{"formula": "melt-quenched amorphous InGaZnO4 (quench rate 270 K/ps)", "case": "O atom (bonded to 3 Ga at 1.86 to 1.93 Å), defect-free, quenched sample 5", "xc": "r2SCAN with semicore states", "remark": "such values missed their lab check; a learned potential made the glass", "C_Q(¹⁷O) [MHz]": 6.44}